Simulation summary

SnSi3 [P-4m2], neutral Sn-on-Si antisite (next to 4 Si), 32-atom cell, Si-rich by DFT-PBEsol => formation energy -0.28 eV
ordered AlP₀.₆Sb₀.₄ [I4̄m2, no. 119], neutral V_P center (site 1 of 2), 30-atom cell, from the pure elements by DFT-PBEsol => formation energy 3.85 eV
alpha-LiH₂N, neutral V_Li center (13-fold site), 32-atom cell, from the pure elements by DFT-PBEsol => formation energy 3.46 eV
In2GaAlN4 [P3m1], neutral Al vacancy, 32-atom cell, from the pure elements by SevenNet-0 (machine-learned potential) => formation energy 8.29 eV
BaSr₂Hf₃O₉ [P4/mmm, no. 123], neutral Ba_Sr center, 30-atom cell, from the pure elements by PET-OMat-S (machine-learned potential) => formation energy 0.00 eV
IrNiAs [P4/nmm, no. 129], neutral Ir_Ni center, 24-atom cell, from the pure elements by DFT-PBE (remark: doubtful: it includes the strain energy of another functional's geometry) => formation energy 1.57 eV
Hf₂CO [R3̄m, no. 166], neutral Cᵢ center, 28-atom cell, from the pure elements by MACE-MPA-0 (machine-learned potential) => formation energy 0.58 eV
BiSb₃Se₄Te₂, neutral V_Sb center (site 1 of 3) in a sheet, 20-atom cell, from the pure elements by DFT-PBEsol => formation energy 2.51 eV
Ta₆GaPb [Pm3̄, no. 200], neutral V_Pb center, 32-atom cell, from the pure elements by PET-OMat-S (machine-learned potential) => formation energy 1.97 eV
HfTiCo₂Sb₂ [R3m, no. 160], neutral V_Co center (next to 1 Hf, 4 Sb and 3 Ti), 24-atom cell, from the pure elements by SevenNet-0 (machine-learned potential) => formation energy 1.13 eV
WGeSi [C2/m, no. 12], neutral Si_Ge center, 36-atom cell, from the pure elements by DFT (r2SCAN) => formation energy -0.61 eV
ThAl₄C₄ [I4/m, no. 87], neutral V_C center, 27-atom cell, from the pure elements by DFT (r2SCAN) => formation energy 1.80 eV
In₄TeSeS₂, neutral V_In center (next to 1 In, 1 S and 2 Te) in a sheet, 32-atom cell, from the pure elements by SevenNet-0 (machine-learned potential) => formation energy 1.28 eV
YZrCl₂, neutral V_Zr center in a sheet, 36-atom cell, from the pure elements by PET-OMAD-S (machine-learned potential) => formation energy 2.74 eV
ZrNbCN [P4/mmm, no. 123], neutral V_C center, 32-atom cell, from the pure elements by DFT-PBE => formation energy 0.78 eV
Mg₂Sn₃O₈ [P6₃mc, no. 186], neutral V_Mg center (4-fold site), 26-atom cell, from the pure elements by PBE+D3 (remark: doubtful: it includes the strain energy of another functional's geometry) => formation energy 9.02 eV